{"compound": "monoclinic hafnium dioxide", "space_group": "P21/c", "system": "C–W defect pair (CO–WHf), charge -1, spin 1/2, on the O site with 4 Hf at a mean 2.20 Å, about C1 symmetry, nucleus: O with 1 W at 2.14 Å and 3 Hf at 2.15 to 2.29 Å, 2.14 Å from the atom with the most spin", "method": "HSE", "smallest-magnitude principal value of the ¹⁷O hyperfine tensor [MHz]": -0.37, "intermediate-magnitude principal value of the ¹⁷O hyperfine tensor [MHz]": -1.82, "principal component of A(¹⁷O) with the largest absolute value [MHz]": -11.8, "core contribution to the ¹⁷O Fermi contact term [MHz]": 1.34}
{"compound": "α-aluminium oxide", "system": "La–Y defect pair (LaAl–YAl), charge +2, spin 1, about C1 symmetry, nucleus: O with 3 Al at 1.87 to 2.01 Å and 1 O at 2.11 Å, with the most spin", "method": "HSE", "smallest-magnitude principal value of the ¹⁷O hyperfine tensor [MHz]": 18.8, "intermediate-magnitude principal value of the ¹⁷O hyperfine tensor [MHz]": 18.9, "principal component of A(¹⁷O) with the largest absolute value [MHz]": -124, "core contribution to the ¹⁷O Fermi contact term [MHz]": 40.3}
{"compound": "monoclinic zirconium oxide", "system": "Tc replacing Zr (TcZr), charge -3, spin 1, about C1 symmetry, nucleus: O with 1 Tc at 2.07 Å and 3 Zr at 2.09 to 2.25 Å, 2.07 Å from the atom with the most spin", "method": "HSE", "remark": "this charge is never the stable one; the ground state is unsure", "smallest-magnitude principal value of the ¹⁷O hyperfine tensor [MHz]": 0.11, "intermediate-magnitude principal value of the ¹⁷O hyperfine tensor [MHz]": -6.53, "principal component of A(¹⁷O) with the largest absolute value [MHz]": -8.22, "core contribution to the ¹⁷O Fermi contact term [MHz]": 2.88}
{"compound": "monoclinic gallia", "system": "Ca replacing Ga (CaGa), charge 0, spin 1/2, on the Ga site with 6 O at a mean 2.00 Å, about C1 symmetry, nucleus: O with 2 Ga at 1.91 to 2.07 Å and 1 Ca at 2.32 Å, with the most spin", "method": "HSE", "smallest-magnitude principal value of the ¹⁷O hyperfine tensor [MHz]": 70.3, "intermediate-magnitude principal value of the ¹⁷O hyperfine tensor [MHz]": 73.4, "principal component of A(¹⁷O) with the largest absolute value [MHz]": -308, "core contribution to the ¹⁷O Fermi contact term [MHz]": 107}